DFT results

## Si vacancy near the interface of a SiO2 layer on 4H-SiC(11-20), distance to interface 1: 5.3 Å, within 4H-SiC, site coordination: 4 C
hybrid DFT (HSE06) results
remark: one site in one model; shallow levels aren't counted; the defect moves or rebonds away from this site
thermodynamically stable charge state with EF at the 4H-SiC valence band maximum: 2 e
defect charge state with the Fermi level at the conduction band edge of 4H-SiC: -3 e